- Si dangling bond (backed by three C) with added OH near the interface of SiO2 on the polar faces of 4H-SiC (model 3), d = 0.7 Å into 4H-SiC, interface 1: SiO2/Si-face 4H-SiC(0001): HSE06 (remark: one site in one model; shallow levels aren't counted; a lower structure may be missing; its depth differs with its charge) stable charge across the gap of 4H-SiC 0.00 e